Simulation summary

ordered ZrS0.5Se1.5 (space group P3m1, No. 156) | rev-vdW-DF2 | calculated band gap: 0.23 eV
Al2InSc3N6 (space group P3m1, No. 156), under 2 GPa pressure | GGA-PBEsol | calculated band gap: 0.50 eV
cubic zinc selenide, +1% isotropic strain within the (001) plane | GW (G₀W₀@PBE) | calculated band gap: 2.27 eV; vs measured: unstrained ZnSe (F-43m): band gap = 2.67 eV (300 K, direct)
ZrGeO4 (zirconium germanate) (space group Cmmm, No. 65), under 3 GPa pressure | GW (G₀W₀@PBE) | calculated band gap: 2.90 eV
PbCs2GeBr6 (space group P4/mmm, No. 123), constrained to the Cs2PbGeI6 lattice | HSE03 | calculated band gap: 2.19 eV
TaAlCa2O6 (space group P4/mmm, No. 123), constrained to the Pb2AlTaO6 lattice | PBE0 | calculated band gap: 3.75 eV
cubic cesium germanium chloride | HSE06@PBE | calculated band gap: 1.39 eV
ZrGeSi2O8 (space group I-4, No. 82), -0.75% isotropic strain within the (001) plane | GGA-PBE | calculated band gap: 2.61 eV
CrB-type vanadium monoboride, +1.5% isotropic strain within the (001) plane | GGA-PBE | calculated band gap: 0.00 eV; vs measured: unstrained VB (Cmcm): band gap = 0 eV (metallic, no gap)
Al2YSc3N6 (space group Cm, No. 8) | LDA | calculated band gap: 1.99 eV
SnGeSiO6 (space group P2) | HSE06@PBE | calculated band gap: 4.81 eV
TiP2S6 (space group Fdd2) | HSE06 | calculated band gap: 2.42 eV
SnSi4C5 (space group Cm), +1% uniaxial strain along [010] | PBE0+D3(BJ)-ATM | calculated band gap: 2.68 eV
HfSnSi2Se8 (space group Pmmm, No. 47) | GGA-PBE | calculated band gap: 0.00 eV
AlB3N4 (space group Imm2, No. 44), under 3 GPa pressure | r2SCAN+D3(BJ) | calculated band gap: 3.54 eV
AlSc3O6 (space group R3, No. 146) | GW (G₀W₀@PBE) | calculated band gap: 6.62 eV